First-principles data

With r²SCAN+rVV10, we obtain for the P21/c monoclinic phase of Hf0.5Zr0.5O2 with Ca dopants on 3.12% of cation sites and Ta co-dopants on 6.25% (unstressed, disorder represented by a single Zr15Hf14Ta2CaO64 quasirandom cell) a tr(ε^S)/3 (static, relative) of 19.0, a minimum principal value of the static relative permittivity tensor at fixed strain of 15.3, a middle eigenvalue of the static dielectric tensor at fixed strain of 19.9 and a greatest principal value of the static relative permittivity tensor at zero strain change of 21.7. Calculations on Hf0.75Zr0.25O2 with the monoclinic P21/c structure and 6.25% cationic substitution by Ti (unstressed, disorder represented by a single Hf23Zr7Ti2O64 quasirandom cell) with HSE yield a tr(ε^S)/3 (static, relative) of 18.9, a minimum principal value of the static relative permittivity tensor at fixed strain of 15.5, a middle eigenvalue of the static dielectric tensor at fixed strain of 19.4 and a greatest principal value of the static relative permittivity tensor at zero strain change of 21.8. With r²SCAN+rVV10 with PBEsol's Born charges and ε∞, we obtain for rutile TiO2 with 2 Ti replaced by In and 1 oxygen vacancy in a supercell of 24 formula units (lowest in energy of the configurations sampled, zero-stress P1 structure, undistorted rutile axes a ≤ b, monodomain at 0 K with strain held fixed) (remark: this method missed its lab check; the rutile cell can't hold a distortion that may lower it; the cell is polar, so this may be a frozen ferroelectric's response; undoped rutile TiO2 comes out much too soft) an average total (electronic + ionic) dielectric constant of 200, a static κ along the a axis of 176, a static permittivity εb of 170 and a static εr along c of 253. Calculations on anatase TiO2 with 1 Zn for Ti and 2 Ta for Ti in 16 formula units (lowest arrangement found, stress-free, space group P-4m2, the ideal anatase cell's axes a ≤ b, single domain at 0 K and fixed strain) with DFT-LDA (remark: the same calculation in r2SCAN+rVV10 missed its lab check) yield an average total (electronic + ionic) dielectric constant of 41.3, a static κ along the a axis of 49.8, a static permittivity εb of 49.8 and a static εr along c of 24.3. Calculations on 1 Zr_Mg + 2 Li_Mg in 16-formula-unit rock-salt MgO (minimum-energy arrangement among those tried, cell and ions relaxed to zero stress, Cm, pseudocubic directions a ≤ b ≤ c, single-domain state, fixed cell, 0 K) with GGA-PBEsol (remark: the same calculation in r2SCAN+rVV10 missed its lab check; r2SCAN+rVV10 misses the rise in permittivity seen in real (Be,Mg)O films) yield an average total (electronic + ionic) dielectric constant of 12.6, a static κ along the a axis of 12.4, a static permittivity εb of 12.8 and a static εr along c of 12.5. With GGA-PBEsol, we obtain for the Ruddlesden-Popper phase Ba5Zr4O13 (relaxed to zero stress, space group C2/c, axes of the undistorted Ruddlesden-Popper cell, a ≤ b, monodomain at 0 K, strain clamped) (remark: its symmetry isn't settled) an average total (electronic + ionic) dielectric constant of 47.2, a static κ along the a axis of 54.1, a static permittivity εb of 54.1 and a static εr along c of 33.4. Calculations on lutetium-doped HfO2 in the polar Pca2_1 phase, Lu on 6.25% of cation sites with compensating V_O on 1.56% of O sites ((001) film, +2% biaxial strain, one Hf30Lu2O63 SQS) with r²SCAN+rVV10 (remark: not checked against measurements) yield a tr(ε^S)/3 (static, relative) of 22.9, an out-of-plane static relative permittivity of the film, strain-clamped of 23.4, a mean electronic dielectric constant of 4.66, a static k value along the long a-axis at fixed strain of 19.8, a low-frequency dielectric constant along [010], clamped cell of 25.6 and a clamped static relative permittivity along the polar axis c of 23.4. With r²SCAN, we obtain for polar orthorhombic (Pca2_1) Hf0.5Zr0.5O2, Sr on 3.12% of cation sites, compensating O vacancies on 1.56% of O sites, uncompensated O vacancies on 3.12% of O sites (unstressed, disorder represented by a single Zr16Hf15SrO61 quasirandom cell) (remark: not checked against measurements) a tr(ε^S)/3 (static, relative) of 24.9, a mean electronic dielectric constant of 5.23, a static k value along the long a-axis at fixed strain of 22.3, a low-frequency dielectric constant along [010], clamped cell of 26.3 and a clamped static relative permittivity along the polar axis c of 26.3. Calculations on HfO2 in the tetragonal P42/nmc structure with Nd replacing 6.25% of the cations, charge-balanced by vacancies on 1.56% of the O sites (epitaxially strained to the (001) plane of the polar phase at 0% biaxial strain, in its own lowest-energy orientation, single Hf30Nd2O63 SQS) with DFT-LDA (remark: the same calculation in r2SCAN+rVV10 missed its lab check; the tetragonal cell is distorted, and is tetragonal only on average) yield a tr(ε^S)/3 (static, relative) of 31.5, an out-of-plane static permittivity at fixed strain, fourfold axis in plane of 32.3, a minimum principal value of the static relative permittivity tensor at fixed strain of 25.3, a middle eigenvalue of the static dielectric tensor at fixed strain of 30.0 and a greatest principal value of the static relative permittivity tensor at zero strain change of 39.2. Calculations on a (001)-oriented anatase TiO2/SnO2 superlattice (2:1 layering, zero stress, I41/amd, ideal-anatase axes labelled a ≤ b, monodomain at 0 K, strain held fixed) with GGA-PBEsol (remark: the same calculation in r2SCAN+rVV10 missed its lab check) yield an average total (electronic + ionic) dielectric constant of 51.4, an out-of-plane static dielectric constant of 16.7, a static κ along the a axis of 68.7, a static permittivity εb of 68.7 and a static εr along c of 16.7.